{"compound": "Ruddlesden-Popper Ba₂O₄Zr", "system": "+1.5% [110] uniaxial strain", "method": "RPBE", "remark": "doubtful: it includes the strain energy of another functional's geometry", "E(ε) − E(0) [meV per atom]": 0.068}
{"compound": "Al₈AsP₃Sb₄", "space_group": "R3m, rhombohedral", "system": "+3% [112̄0] uniaxial strain", "method": "DFT (PBEsol)", "E(ε) − E(0) [meV per atom]": 6.019, "applied uniaxial stress (σ > 0 for tension) [GPa]": 2.558}
{"compound": "Zn2GeSiN4", "space_group": "Pc", "system": "+2.25% biaxial strain in the (001) plane", "method": "SevenNet-0 (machine-learned potential)", "E(ε) − E(0) [meV per atom]": 11.07, "half-trace of the in-plane stress tensor (compression negative) [GPa]": 6.987}
{"compound": "PbSe", "system": "nanosheet, uniaxial ΔL/L0 = -0.5% along the in-plane direction orthogonal to a shortest lattice vector", "method": "DFT (PBEsol)", "E(ε) − E(0) [meV per atom]": 0.133, "uniaxial stress (tension positive) [N/m]": -0.174}
{"compound": "Bi₃SbTe₆", "space_group": "R3m, rhombohedral", "system": "(0001) plane strained biaxially by +1%", "method": "MACE-MPA-0+D3(BJ) (machine-learned potential)", "E(ε) − E(0) [meV per atom]": 1.115, "half-trace of the in-plane stress tensor (compression negative) [GPa]": 0.528}
{"compound": "CdI2-type Se₂Sn", "system": "+1.5% [112̄0] uniaxial strain", "method": "PET-OMat-S+D3(BJ) (machine-learned potential)", "E(ε) − E(0) [meV per atom]": 1.043, "applied uniaxial stress (σ > 0 for tension) [GPa]": 0.757}
{"compound": "ordered Ge₀.₂₅Si₀.₇₅", "space_group": "P4̄m2, tetragonal", "system": "(100) plane strained biaxially by -3%", "method": "GFN1-xTB (tight binding)", "E(ε) − E(0) [meV per atom]": 20.73, "half-trace of the in-plane stress tensor (compression negative) [GPa]": -4.850}
{"compound": "Al₂PtTi", "space_group": "Fm3̄m, cubic", "system": "+1% [110] uniaxial strain", "method": "CHGNet 0.3.0 (machine-learned potential)", "E(ε) − E(0) [meV per atom]": -2.382, "applied uniaxial stress (σ > 0 for tension) [GPa]": -2.015}